Computed values

compound & space group & theory & largest atomic moment [μB] & magnetisation [T] & lead of parallel spins over the best other order [meV per magnetic atom] \\
\hline
GdO2H2Br & #11 & r2SCAN+rVV10 & 6.89 & 0.00 & -1 \\